C<sub>12</sub>H<sub>14</sub>Cl<sub>2</sub>N<sub>2</sub>Pd (P-1, triclinic) by r2SCAN+rVV10 shifted to the HSE06 gap => energy at which direct absorption first reaches 1 per micrometre 4.41 eV, computed absorption threshold measured from the band-gap energy 0.33 eV, energy at which direct absorption first reaches 10 per micrometre 4.83 eV, optical absorption coefficient for vertical transitions at a wavelength of 589 nm 0.00 per μm, ideal solar conversion efficiency of a 0.5 micron thick PV cell without phonon-assisted absorption 0.0 %
C16H19CrS2 (P-1) by r2SCAN+rVV10 => mean net atomic charge of Cr from Bader analysis 1.31 e, mean net atomic charge of C from Bader analysis -0.08 e, mean net atomic charge of H from Bader analysis 0.04 e, mean net atomic charge of S from Bader analysis -0.41 e
CaSnS3 (R-3) by r²SCAN => m<sub>h</sub>* (ab plane) 1.2 m_e, c-axis hole effective mass 2.9 m_e
La2Ni3Sn5 (Ibam) by r²SCAN => enthalpy of formation -0.6 eV per atom
Mg<sub>2</sub>Pt<sub>2</sub>Al (Immm, orthorhombic) by r²SCAN => mean net atomic charge of Mg from Bader analysis 1.61 e, mean net atomic charge of Pt from Bader analysis -2.54 e, mean net atomic charge of Al from Bader analysis 1.85 e
Mg<sub>30</sub>NiVO<sub>32</sub> (P4/mmm, tetragonal) by r2SCAN+U => shear modulus μ 133 GPa, Young's modulus 317 GPa, Poisson's ratio (μ) 0.19, theoretical density 3.76 g cm⁻³, incompressibility K 169 GPa, Ranganathan–Ostoja-Starzewski anisotropy index 0.11
ZrTaCo (Fddd, orthorhombic) by r²SCAN => mean Bader basin volume V<sub>Bader</sub> of Zr 15.1 Å3, mean Bader basin volume V<sub>Bader</sub> of Ta 18.8 Å3, mean Bader basin volume V<sub>Bader</sub> of Co 15.9 Å3
Ti<sub>2</sub>PtAl (F-43m, cubic) by r²SCAN => ε<sub>1</sub> at 633 nm 22, imaginary part of the relative permittivity at 633 nm 22
Sc<sub>3</sub>AlO (Cmcm, orthorhombic) by r²SCAN (remark: metallic, and in good metals electrons carry most of the heat) => electronic contribution to the thermal conductivity at 300 K (Wiedemann–Franz law) 19 W/m-K, bulk/shear modulus ratio 1.38, P-wave velocity V<sub>P</sub> 7.67 km s⁻¹, v<sub>t</sub> 4.66 km s⁻¹, Debye sound velocity v<sub>D</sub> 5.14 km s⁻¹, θ<sub>Debye</sub> 594 K, minimum lattice thermal conductivity 1.4 W/m-K
magnesium aluminate (R3m, rhombohedral) by r²SCAN => enthalpy of formation -3.2 eV per atom [expt.: MgAl2O4 (spinel, Fd-3m): formation enthalpy -2300.3 kJ/mol (298 K, assessed for consistency with phase equilibria)]
La<sub>3</sub>Cu<sub>2</sub>Ga<sub>4</sub> (C2/m, monoclinic) by r²SCAN => mean net atomic charge of La from Bader analysis 1.42 e, mean net atomic charge of Cu from Bader analysis -0.61 e, mean net atomic charge of Ga from Bader analysis -0.76 e
BiSc2IrO8 (Cmmm) by r²SCAN => bandgap pressure coefficient α<sub>P</sub> 0.6 meV/GPa, computed hydrostatic deformation potential of the gap (dE_g/dlnV) -0.11 eV, computed dE_g^dir/d ln V 0.03 eV, normalized volume derivative of the magnetic moment, (V/M)(dM/dV) 0.26, incompressibility K 176 GPa